[r2SCAN+DMFT at 600 K with a fixed double counting, paramagnetic, with an assumed rate for phonons] TiFeNi6 (P4/mmm, No. 123) (remark: sensitive to the assumed scattering): Seebeck coefficient S at T = 600 K from dynamical mean-field theory = 38.5 uV/K